Calculated properties

formula, space group, method, remark, result
La7YAl8O24(100) surface, Pm-3m, r2SCAN, may be polar, specific surface energy 2.4 J m⁻²
Ba3Cu2Sc2O5Te2, I4/mmm, HSE06, -, theoretical band gap 2.3 eV